An O atom (bonded to 2 Ga and 2 Zn; to 2 Ga and 1 Zn without the defect; 2.68 Å from the defect) at an O vacancy holding two H (charge +2; as one H on metal and a hydroxyl; the missing O was bonded to 2 Ga and 1 Zn; nearest metals Zn at 1.7 Å, Ga at 1.8 Å, Ga at 3.0 Å, Ga at 3.1 Å and Ga at 3.6 Å) in amorphous gallium zinc oxide with an atomic Ga:Zn ratio of 1:1 was studied in r2SCAN meta-GGA (remark: such values missed their lab check; a learned potential made the glass; includes a lasting rearrangement of the glass), where its ¹⁷O quadrupole coupling C_Q (eQV_zz/h) equals 2.59 MHz and its quadrupole asymmetry parameter η equals 0.63.

An O atom (bonded to 2 Si of the surface; O-surface Si 1.62 to 1.63 Å) of reacted O3 (split into 2 × O (on Si) and O (on Ge and Si)) on dimerized (100) surface of Si0.5Ge0.5 with (2×1) periodicity and one chlorine atom adsorbed on each dimer atom (coverage 0.82 per nm²) was studied in HSE06 ΔSCF on r²SCAN+rVV10 geometries (remark: not checked against measurements; one random arrangement of the alloy; other products may be lower), where its O 1s core-level shift (CLS) from O bonded to O in the free O3 molecule equals -4.68 eV.

AlN in F-43m (in shear on (111) along [-1-12], other stresses relaxed) was studied in r2SCAN meta-GGA (remark: on a k-mesh that may miss the band edges; past the first instability in r2SCAN), where its computed band gap at 42% shear strain equals 1.31 eV.

Within ωB97M-V/SMD//B3LYP-D4, the oxidation of the Si–Ge bond in SiH(GeH3)(OH)-GeH3 (a cluster model of SiGe) by aqueous H2O2 in the presence of HF (3 further explicit waters, etchant at 1 mol/L, its parts already together, multistep oxidation) (remark: this method missed its lab check) is found to have a ΔG of the reactant complex vs. separated reactants (25 °C) of 20.3 kJ mol⁻¹, a Gibbs energy change at 25 °C on going from the separated reactants to transition state 1 (Si-O formation accompanied by 5 H transfers) of 67.4 kJ mol⁻¹, a G_rel of the intermediate (adduct, 25 °C, separated reactants as reference) of 42.1 kJ mol⁻¹, a Gibbs energy of the second transition state relative to the separated reactants, Ge-O forms, Si-Ge breaks, O-O breaks and 3 H transfers, 25 °C of 86.3 kJ mol⁻¹ and a ΔG of the product complex vs. separated reactants (25 °C) of -448.1 kJ mol⁻¹.

Within HSE06 on r²SCAN geometries, an In atom (bonded to 4 O and 1 H; to 5 O without the defect; 2.02 Å from the defect) at an O vacancy holding one H (charge -1; as H on metal; the missing O was bonded to 3 In; nearest metals In at 2.0 Å, In at 2.1 Å, In at 2.3 Å, In at 3.1 Å and In at 3.3 Å) in amorphous mixed oxide of indium, gallium and zinc in the atomic proportions 4:1:1 (remark: such values missed their lab check, which had only other elements; a learned potential made the glass; metals trap two of the electrons, and in HSE06 such forms are almost never as stable as charge +1; includes a lasting rearrangement of the glass) is found to have a ¹¹⁵In NMR quadrupolar coupling parameter C_Q of 312 MHz.

Within HSE06 on r²SCAN geometries, P63mc GaN containing 1.2×10²¹ cm⁻³ of Zr_Ga substitutional defects (2.78% of Ga sites) (periodic array of neutral dopants, at the undoped r2SCAN lattice, no spin-orbit coupling) (remark: this method missed its lab check) is found to have a computed doped-minus-undoped band gap difference using the host-like band edges of -0.034 eV.

C diffusion along the coherent interface of Cu(111) with two sheets of h-BN (matched at 1:1 surface cells, rotated by 0°, BN strained by 0.7% and 0.7%) was studied in RPBE+D4 (remark: the same calculation in r2SCAN missed its lab check; an idealized interface), where its Em of interstitial C along [-101] equals 0.22 eV and its Em of interstitial C along [1-21] equals 0.22 eV.

Within r2SCAN meta-GGA, an H atom (neighbours Zn at 1.74 Å (which has 4 O), In at 2.15 Å (4 O), In at 2.21 Å (4 O); nearest O at 2.53 and 2.56 Å) at an O vacancy holding one H (charge +1; as H on metal; the missing O was bonded to 4 In and 1 Zn; nearest metals Zn at 2.1 Å, In at 2.3 Å, In at 2.3 Å, In at 2.5 Å and In at 2.7 Å) in amorphous In-Zn oxide (In:Zn = 2:1) (remark: such values missed their lab check, which had only other elements; a learned potential made the glass) is found to have a C_Q(²H) of 0.022 MHz and a quadrupole asymmetry parameter η of 0.64.

Ru(10-10) with one top-layer Ru atom replaced by H (H sits at the side of the vacancy, whose formation is included) was studied in rev-vdW-DF2 (remark: metastable, as the impurity lies lower away from the site), where its height h of H above the top atoms of the bare surface equals 0.64 Å, its Δr(H) relative to the lattice site equals 1.73 Å, its shortest d(H–Ru) equals 1.80 Å, its Bader effective charge of H equals -0.22 e and its maximum relaxation distance of any host atom equals 0.07 Å.

gaseous Ti(MeCp)Cl3 (name: trichloro(methylcyclopentadienyl)titanium) was studied in binary-encounter-Bethe (BEB) theory on G0W0 levels//ωB97X-D3(BJ) (remark: not checked against measurements), where its σ_max (total electron-impact ionization) equals 28.2 Å² and its peak position of the electron-impact ionization cross section equals 71 eV.

Within r2SCAN meta-GGA, a Cl interstitial in tetragonal Ti2CN in I4_1/amd, No. 141 (Cl takes a site of C and pushes that atom out, under 1 bar of Cl2, if no compound forms) (remark: not checked against measurements; the lowest interstitial has a host atom off its site, which may take a high barrier to reach; in the undisturbed crystal it would dissolve less, bind to vacancies much more strongly and perhaps move faster; the small cell strains the interstitial, raising its energy) is found to have a log10 of the chlorine solubility (atoms per host atom) at 100 °C of -94.7, a log10 of the chlorine solubility (atoms per host atom) at 400 °C of -54.5 and a log10 of the chlorine solubility (atoms per host atom) at 800 °C of -35.8.

the reaction Mo(CH3NCH2)(N(CH3)2)3* → Mo(N(CH3)2)3* + CH3NCH2* on Si-terminated Mo5Si3(110) was studied in harmonic transition-state theory on optB88-vdW//rev-vdW-DF2 (remark: the same calculation in rev-vdW-DF2 missed its lab check on barriers; further bonds break past the saddle), where its log10 of the forward rate constant in s⁻¹ at 200 °C equals 0.1, its log10 of the forward rate constant in s⁻¹ at 300 °C equals 2.3, its log10 of the forward rate constant in s⁻¹ at 400 °C equals 3.9 and its lg(k_rev/s⁻¹) at 300 °C, site-normalised, unit coverages equals -10.2.

Within r²SCAN on HSE06 geometries, Zn on Ga's site next to interstitial F in wurtzite GaN in P63mc (charge -1, spin 1/2, about Cs symmetry, nucleus: Ga with 4 N at 1.89 to 1.96 Å, 1.89 Å from the atom with the most spin) is found to have a nuclear quadrupole coupling constant (NQCC) of gallium-69 of 18.5 MHz and a Voronoi spin population of the atom of -0.004 electrons.

Within r²SCAN+rVV10, an isolated Ru adatom at a close-packed step edge of V(110) is found to have an E(step foot) − E(terrace) of -0.500 eV.

Within r²SCAN+rVV10, the reaction Sn-O-H* + LaCp3 → Sn-O-La(C5H5)2* + CpH (next cycle's ligand exchange; following O-H* + SnCl4 → O-SnCl3* + HCl and then O-SnCl3* + H2O → O-SnCl2(OH)* + HCl and then O-SnCl2(OH)* + H2O → O-SnCl(OH)2* + HCl and then O-SnCl(OH)2* + H2O → O-Sn(OH)3* + HCl; the grafted Sn is bonded to one O and one OH of the surface) on (101) face of α-cristobalite (SiO2) bearing 4.9 single silanols (≡Si–OH) per square nanometre (1.63 nm² cell) (remark: the starting surface has a lower form) is found to have a zero-point energy correction to the activation barrier from the adsorbed state of -0.13 eV, a ΔZPE‡ relative to the separated reactants of -0.10 eV, a zero-point energy correction to the adsorption energy before reaction of 0.03 eV and a ZPE correction to the reaction energy from separated reactants to separated products of -0.02 eV.

Within HSE06 (partly with r²SCAN force constants) + T-matrix and Boltzmann transport, Fe on the C site in 4H-silicon carbide (4H polytype, quasi-cubic (k) C site, charge +1, 1 unpaired electron, Fe relaxed off the site, like an interstitial beside a vacancy, no free-carrier scattering, 1e20 defects/cm³, averaged over directions) (remark: the same calculation in r2SCAN missed its lab check on dopants that give free carriers; the defect's scattering is probably a little low; leaves out scattering by the defect's spin or reorientation; may not be converged in the phonon mesh; from a small supercell, whose images affect the defect strongly) is found to have a relative decrease in lattice thermal conductivity κL at 300 K of 67 % and an excess thermal resistivity at 300 K of 4.3 m K/kW.

H2 adsorbed on Si-terminated Mo3Si(110) precovered with 17.7 H per nm² (1.35 nm² cell) was studied in RPBE//rev-vdW-DF2 (remark: the same calculation in rev-vdW-DF2 missed its lab check on clean surfaces; an adsorbed state may be short-lived; the search may have missed a lower arrangement of the layer), where its binding energy to the surface (negative if bound) equals -0.02 eV and its adsorption energy relative to that on the clean surface (positive = destabilized) equals 0.14 eV.

Within rev-vdW-DF2, atomic Ni adlayer on Al-terminated Ni2Al3(10-11) (1.21 nm² cell) (remark: not checked against measurements) is found to have an average formation energy per adsorbate at a coverage of 0.8 nm⁻², relative to bulk Ni of -0.06 eV, an average formation energy per adsorbate at a coverage of 4.1 nm⁻², relative to bulk Ni of -0.19 eV, an average formation energy per adsorbate at a coverage of 6.6 nm⁻², relative to bulk Ni of -0.16 eV, an average formation energy per adsorbate at a coverage of 8.3 nm⁻², relative to bulk Ni of -0.16 eV, an average formation energy per adsorbate at a coverage of 10.8 nm⁻², relative to bulk Ni of -0.15 eV and an average formation energy per adsorbate at a coverage of 12.4 nm⁻², relative to bulk Ni of -0.15 eV.

Within r2SCAN meta-GGA, a substitutional Cd atom in diamond cubic silicon in Fd-3m, No. 227 (net spin 1 μB at charge -1 and 0 μB at charge -2) (remark: the carrier changes its orbital on the way; such barriers missed their lab check, and real ones can be far lower) is found to have a classical thermal barrier for electron capture from the 1D configuration-coordinate model, starting charge state -1 of 0.01 eV, a Marcus-theory energy barrier to electron capture, initial charge -1 of 0.02 eV and an activation barrier for capture of a hole at charge -2, Marcus model of 1.16 eV.

Within HSE06 hybrid DFT, C on the O site complexed with Ta on the Hf site in ordered Hf0.5Zr0.5O2 in Pc, No. 7 (an ordered alloy, in its lowest form at each charge) (remark: not checked against measurements) is found to have a change in defect formation energy at -1.5% volumetric strain under hydrostatic deformation, charge state -3, Fermi level at the VBM of 203 meV, a change in defect formation energy at +1.5% volumetric strain under hydrostatic deformation, charge state -3, Fermi level at the VBM of -190 meV, an E_form(ε_biax = -2%) − E_form(ε_biax = 0), (001) plane, q = -3, EF = EV of 146 meV, an E_form(ε_biax = +2%) − E_form(ε_biax = 0), (001) plane, q = -3, EF = EV of -247 meV, a change in defect formation energy at -1% strain under uniaxial stress along [100], charge state -3, Fermi level at the VBM of -14 meV and a change in defect formation energy at +1% strain under uniaxial stress along [100], charge state -3, Fermi level at the VBM of 4 meV.

Within HSE06 hybrid DFT, Sn on Hf's site next to Ta on Hf's site in monoclinic HfO2 in P21/c (net spin 1 μB at charge 0 and 0 μB at charge -1) (remark: one charge is never the lowest (negative U); the host also self-traps holes; such values missed their lab check) is found to have a photoluminescence linewidth at 0 K for recombination of a valence-band hole with the defect in charge state -1 of 0.58 eV.

Within rev-vdW-DF2, an ordered monolayer of C6H6O (R-OH → RO* + ½ H2, R = phenyl) on adsorbate-free Cu(100) surface (remark: not checked against measurements; a small difference, which magnifies errors) is found to have an incremental reaction energy per added molecule (3.94 → 4.51 nm⁻², negative if exothermic) of -0.3 eV and an incremental reaction energy per added molecule (4.51 → 5.26 nm⁻², negative if exothermic) of -0.3 eV.

Within HSE06 hybrid DFT, Ca on Ga's site next to a vacancy of Ga in β-Ga2O3 in C2/m (charge -1, spin 1/2, on the Ga site with 4 O at a mean 1.84 Å and the Ga site with 6 O at a mean 2.00 Å, about C1 symmetry, nucleus: O with 1 O at 1.30 Å and 1 Ga at 1.97 Å, 1.3 Å from the atom with the most spin) is found to have a Np↑ − Np↓ in the atom's PAW sphere of 0.386 electrons.

Within r²SCAN ΔSCF, a Ga atom (neighbours O at 1.81, 1.83, 1.84 and 1.90 Å; nearest metal Zn at 3.00 Å) in amorphous mixed oxide of indium, gallium and zinc in the atomic proportions 3:2:1 (defect-free, quenched sample 7) (remark: not checked against measurements; a learned potential made the glass) is found to have a ΔBE(Ga 2p) relative to the Ga mean in the defect-free film of 0.21 eV.